First-principles data

ordered ZnS0.5Te0.5 in R3m, No. 160
functional: BEEF-vdW
volume: 25 Å³ per atom